With RPBE, we obtain for a P substitutional next to a F interstitial in Ge-I (C3v-symmetric defect of charge 0, computed at the measured unit-cell dimensions) (remark: the cell may be too small) a smallest bond length r(F–Ge) at the defect centre (64-site cell, one-point Brillouin-zone sampling) of 2.154 Å and a ⟨d(P–Ge)⟩ (defect P, 3 neighbors, 64-site cell, 1 k-point) of 2.407 Å.